With HSE06, we obtain for a neutral vacancy on the titanium sublattice (V_{Ti}) (next to 5 Al, 7 Cu and 4 Ti) in AlCuTi (Amm2, no. 38) (36 atoms per supercell, pure elements as reference) (remark: doubtful: it includes the strain energy of another functional's geometry) a defect formation enthalpy ΔHf of 2.94 eV.